Computed values

rev-vdW-DF2 gives Zn4SbPN6 (Cm) (remark: doubtful: it includes the strain energy of another functional's geometry) an enthalpy of mixing ΔH_mix from the Cmc21 end members Zn2PN3 and Zn2SbN3 of 19.50 meV per atom.